DFT results

HfIrSb [P4/nmm] by DFT-LDA (remark: doubtful: it includes the strain energy of another functional's geometry) → E − E(F-43m ordering) 333.1 meV per atom
MgLaYAl [P4/nmm] by MACE-MPA-0 (machine-learned potential) → E − E(F-43m ordering) 15.89 meV per atom